First-principles data

Q: What does DFT-PBEsol give for layered antiperovskite Li7O2Br3 in I4/mmm (remark: without LO-TO splitting)?
A: The highest optical phonon frequency at Γ is 581 cm-1.